Calculated properties

Crystal & Space group & Functional & Lattice parameter a [angstrom] & c-axis length [angstrom] & ρ_calc [g/cm3] & Nearest-neighbor distance averaged over all atoms [angstrom] & Average interlayer spacing [angstrom] & observed \\
\hline
rhombohedral C & #166 & rVV10 & 2.470 & 20.61 & 2.197 & 1.426 & 3.436 & C (lonsdaleite, P63/mmc): density = 3.51 g/cm³ \\